DFT results

1. elementary step CH3C(O)C(CH)CH2* + O* → CH2C(CH)C(CH2)O* + OH* on Ru(10-11): RPBE//rev-vdW-DF2 (remark: not checked against measurements) energy of reaction with all species adsorbed separately 0.45 eV
2. elementary step cyclo[CH2CH2CH2CHCHCH]* → 1,3-CHD* + H* over W(110), chd: 1,3-cyclohexadiene: optB88-vdW//rev-vdW-DF2 (remark: not checked against measurements) energy of reaction with all species adsorbed separately -0.46 eV
3. reaction SiH4* + Cl* → SiH3* + HCl* on Co/Si-terminated CoSi(100) precovered with 8.5 Cl per nm², lateral cell area: 1.17 nm²: rev-vdW-DF2 (remark: not checked against measurements; the surface itself rearranges; the layer rearranges into a higher form than its reference, and a lower one may exist) energy of reaction with all species adsorbed separately -0.22 eV
4. a-Ta2O5 (4.7 OH/nm²), reaction HfCp(OMe)3 → Hf(C5H5)(OMe)2* + OMe* (HfCp(OMe)3 = (cyclopentadienyl)trimethoxohafnium), slab cell with a surface area of 1.27 nm²: rev-vdW-DF2//r²SCAN+rVV10 (remark: not checked against measurements; one patch of a glass that a learned potential made; the slab has a lower form) ΔE_rxn (separated reactants → adsorbed products, surface annealed) -1.92 eV
5. reaction Ni(tmeda)Cl2* + H* → Ni(tmeda)Cl* + HCl* on Al/Ni-terminated NiAl(110), tmeda: tetramethylethylenediamine: RPBE//rev-vdW-DF2 (remark: this method puts whole depositions too far uphill) energy of reaction with all species adsorbed separately 0.19 eV
6. the reaction CO2* → CO* + O* on Ni/Si-terminated NiSi(111): r²SCAN+rVV10//rev-vdW-DF2 (remark: not checked against measurements) energy of reaction with all species adsorbed separately -0.68 eV
7. reaction Al(N(CH3)2)2(MeCp)* → Al(N(CH3)2)(MeCp)* + N(CH3)2* on Al/Sc-terminated Al3Sc(111): optB88-vdW//rev-vdW-DF2 (remark: this method puts whole depositions too far uphill) energy of reaction with all species adsorbed separately -0.10 eV
8. bond-breaking step that turns adsorbed Ti(NH)Br3 into adsorbed Ti(NH)Br2 plus bromine adatom on N/Ti-terminated TiN(100): optB88-vdW//rev-vdW-DF2 (remark: this method puts whole depositions too far uphill) energy of reaction with all species adsorbed separately 0.46 eV
9. reaction Rh(acac)3* → Rh(CH3C(O)CHC(CH2)O)(acac)2* + H* on Rh(111) precovered with 15.9 Si per nm², 1.57 nm² cell, acac: acetylacetonate: r²SCAN+rVV10//rev-vdW-DF2 (remark: this method puts whole depositions too far uphill; the slab's lower magnetic state isn't used) energy of reaction with all species adsorbed separately -2.60 eV
10. the reaction Ni(Cp)* → Ni(cyclo[CCHCHCHCH])* + H* on Ni-terminated δ-Ni2Si(100) (axes b < a < c): optB88-vdW//rev-vdW-DF2 (remark: this method puts whole depositions too far uphill) energy of reaction with all species adsorbed separately 0.72 eV
11. bond scission of adsorbed SiI2N(CH3)2 that gives N(CH3)2* and SiI2* on Si-terminated C54-type TiSi2(111): RPBE//rev-vdW-DF2 (remark: not checked against measurements) energy of reaction with all species adsorbed separately 0.17 eV
12. SiH3CH3(a) → SiH2CH3(a) + H(a) on Si-terminated t-MoSi2(112) predosed to a coverage of 14.5 F atoms/nm², lateral cell area: 1.24 nm²: RPBE//rev-vdW-DF2 (remark: not checked against measurements; the surface itself rearranges; the layer has a lower arrangement that the search missed; may include a further rebuilding of the surface) energy of reaction with all species adsorbed separately 0.71 eV
13. a-SiO2 (4.1 OH/nm²), reaction [C6H4N3]* + MoO2Cl2 → Cl* + [C6H4N3]MoO2Cl at a full inhibitor layer of benzotriazole (bound by benzotriazole + OH* → C6H4N3* + H2O; 2.1 per nm²), less one molecule per cell,, slab cell with a surface area of 1.45 nm²: rev-vdW-DF2//r²SCAN+rVV10 (remark: not checked against measurements; one patch of a glass that a learned potential made; the reference layer relaxed to a lower form; the separated products may be too high; the slab has a lower form) reaction energy to the fully separated products, referenced to the separated reactants 0.80 eV
14. rearrangement of adsorbed Ta(NH2)F4 to adsorbed Ta(HF)(NH)F3 on the N-terminated (10-11) surface of ε-TaN: rev-vdW-DF2 (remark: this method puts whole depositions too far uphill) energy of reaction with all species adsorbed separately 0.78 eV
15. the reaction CHOH* → CH* + OH* on Ir(211): optB88-vdW//rev-vdW-DF2 (remark: not checked against measurements) energy of reaction with all species adsorbed separately -0.66 eV
16. a-Al2O3 (7.2 OH/nm²), reaction [C2H5O]* + MoCl5 → Cl* + [C2H5O]MoCl4 at a full inhibitor layer of ethanol (bound by EtOH + OH* → C2H5O* + H2O; 5.4 per nm²), less one molecule per cell,, slab cell with a surface area of 1.11 nm²: rev-vdW-DF2//r²SCAN+rVV10 (remark: not checked against measurements; one patch of a glass that a learned potential made; the slab has a lower form) reaction energy to the fully separated products, referenced to the separated reactants 0.30 eV
17. elementary step CH3NC* + O* → CH2NC* + OH* on Co(0001): optB88-vdW//rev-vdW-DF2 (remark: not checked against measurements) energy of reaction with all species adsorbed separately 0.68 eV
18. a-InGaZnO4 (6.9 OH/nm²), reaction MoO2Cl2 → MoO2Cl* + Cl* at a full inhibitor layer of (dimethylamino)trimethylsilane (bound by SiMe3(NMe2) + H* → SiC3H9* + C2H7N; 3.4 per nm²), less one molecule per cell,, slab cell with a surface area of 1.16 nm²: HSE06-D3(BJ)//r²SCAN+rVV10 (remark: not checked against measurements; one patch of a glass that a learned potential made; the slab has a lower form) reaction energy with the products still adsorbed, referenced to the separated reactants -2.03 eV
19. reaction Ni(CH2CHCH)(Cp)* → Ni(Cp)* + CH2CHCH* on Ni(111): r²SCAN+rVV10//rev-vdW-DF2 (remark: this method puts whole depositions too far uphill) energy of reaction with all species adsorbed separately 0.16 eV
20. Mo(110) with 0.9 F/nm² on the terrace, etch step *MoF2 + *F → MoF3(g) (the Mo is an adatom, and takes F from the terrace), A = 1.12 nm² per surface cell: r²SCAN+rVV10 (remark: not checked against measurements; a structure isn't fully relaxed) energy of reaction to the adsorbed products, desorption energy not included 0.79 eV
21. Si(100)(2×1)-H, one H atop each dimer atom, etch step (*Si)2(*SiH)SiF + H2O2(g) → (*Si)2SiF(OH) + *SiH(OH) (H2O2 breaking the Si-Si dimer bond), A = 1.18 nm² per surface cell: rev-vdW-DF2//r²SCAN+rVV10 (remark: not checked against measurements; other bonds change too) E(product) − E(separated reactants) -4.97 eV
22. Ti(0001) with 0.8 I/nm² on the terrace, etch step *TiI2 + *I → TiI3(g) (the Ti is an adatom, and takes I from the terrace), A = 1.19 nm² per surface cell: RPBE//r²SCAN+rVV10 (remark: not checked against measurements; its electronic state is in doubt; r2SCAN+rVV10's magnetism here may be an artefact; the open-shell product is less sure) energy of reaction with the products at infinite separation 4.19 eV, reaction energy of the product desorption step 4.07 eV
23. CH2CN(a) → CH2(a) + CN(a) at the Si-terminated TaSi2(10-12) surface: rev-vdW-DF2 (remark: not checked against measurements; the surface itself rearranges) energy of reaction with all species adsorbed separately 0.05 eV
24. the reaction SiBrCl3* → SiBrCl2* + Cl* on Si-terminated tetragonal WSi2(112): r²SCAN+rVV10//rev-vdW-DF2 (remark: not checked against measurements) energy of reaction with all species adsorbed separately -1.68 eV